1. Br3 Cs1 Ga1 (C2/m): r2SCAN mean distance from the Cs site to its 9 nearest neighbours 3.835 Å